First-principles data

hybrid DFT (HSE06) run on C6H6O5S [P21/c] finished: computed minimum direct energy gap = 3.95 eV, computed E_gap with SO coupling = 3.88 eV
r²SCAN+U run on Rb2MoF6 [P-3m1] finished: electric field gradient Vzz at Rb = -0.178 ×10²¹ V/m², asymmetry parameter of the electric field gradient at Rb = 0.00, Rb quadrupolar coupling magnitude = 0.573 MHz, max. NQR freq. (Rb) = 0.287 MHz, electric field gradient Vzz at Mo = 20.0 ×10²¹ V/m², asymmetry parameter of the electric field gradient at Mo = 0.00
DFT (r2SCAN) run on Sc-Zr-Ti-Al compound ScZrTiAl [P4/nmm, No. 129] finished: CIE L* = 82, CIE a* = -3, CIELAB yellow-blue coordinate b* = 6, C* value in CIELAB color space = 7
r²SCAN+rVV10 run on potassium thallium gadolinium iodide (K2TlGdI6) [C2, No. 5] finished: bulk/shear modulus ratio = 2.56, longitudinal sound velocity vL = 1.80 km/s, shear-wave speed cs = 0.91 km/s, Debye-averaged speed of sound = 1.02 km/s, Debye temperature θD = 85 K, minimum lattice contribution to the thermal conductivity = 0.16 W/mK
DFT (r2SCAN) run on BaSrHfZrO6 [F-43m, No. 216] finished: electric field gradient Vzz at Ba = 0.00 ×10²¹ V/m², electric field gradient Vzz at Sr = 0.00 ×10²¹ V/m², electric field gradient Vzz at Hf = 0.00 ×10²¹ V/m², electric field gradient Vzz at Zr = 0.00 ×10²¹ V/m², electric field gradient Vzz at O = 1.30 ×10²¹ V/m², asymmetry parameter of the electric field gradient at O = 0.94
DFT (r2SCAN) run on thallium chromium sulfide (Tl2Cr3S6) [C2/m, No. 12] finished: magnetic polarization J = 0.41 T, spin polarization P at the Fermi energy = 45 %
r²SCAN+U+rVV10 run on lithium cobalt bromide (LiCoBr3) [Ama2, No. 40] finished: net magnetization = 0.00 μB/atom
DFT (r2SCAN) run on Ca-Ir-Ga-Sn compound CaIrGaSn [Cmc2_1, No. 36] finished: imaginary part of the dielectric constant due to interband transitions at 3 eV = 10, imaginary part of the dielectric constant due to interband transitions at 5 eV = 6.9
DFT (r2SCAN) run on cesium neptunium vanadium bromide (CsNpVBr6) [P312, No. 149], 237Np Mössbauer spectrum finished: chemical isomer shift of neptunium with respect to NpAl2 = 28 mm/s
DFT (r2SCAN) run on calcium platinum silver antimonide (Ca2Pt4AgSb3) [P-4m2, No. 115] finished: ρλ figure of merit along the worst transport axis = 25.5 ×10⁻¹⁶ Ω m²
DFT (r2SCAN) run on MoFe14Al [Cmmm] finished: ρλ figure of merit along the worst transport axis = 26.1 ×10⁻¹⁶ Ω m², current spin polarization = 34 %
DFT (r2SCAN) run on lanthanum magnesium manganese nitride (LaMg2MnN4) [Pmn2_1, No. 31] finished: compression modulus = 123 GPa
hybrid DFT (HSE06) run on potassium thallium copper chloride (K2TlCuCl5) [P4/mmm, No. 123] finished: size of the largest magnetic moment inside any copper atomic sphere = 0.57 μ_B, size of the largest magnetic moment inside any chlorine atomic sphere = 0.10 μ_B
r²SCAN+rVV10 run on PdH2S4O14 [P2_1/c, No. 14] finished: compression modulus = 25 GPa
DFT (r2SCAN) run on NbFePt3 [C2/c] finished: absolute local spin moment on Nb including SOC = 0.20 μ_B, absolute local spin moment on Fe including SOC = 3.17 μ_B, total spin moment (SOC included) = 3.16 μB per formula unit
DFT (r2SCAN) run on TiWB3 [Cmcm] (remark: metallic, and in good metals electrons carry most of the heat) finished: bulk/shear modulus ratio = 1.24, longitudinal sound velocity vL = 8.17 km/s, shear-wave speed cs = 5.10 km/s, Debye-averaged speed of sound = 5.62 km/s, Debye temperature θD = 797 K, minimum lattice contribution to the thermal conductivity = 2.3 W/mK